Calculated properties

orthorhombic In3AlAs2Sb2 (#35), -0.5% uniaxial strain along [010]
functional: r²SCAN
lowest q = 0 optical phonon frequency ν_opt (minus sign if imaginary): 45.63 1/cm

α-NbPd3
functional: rev-vdW-DF2
lowest q = 0 optical phonon frequency ν_opt (minus sign if imaginary): 150.9 1/cm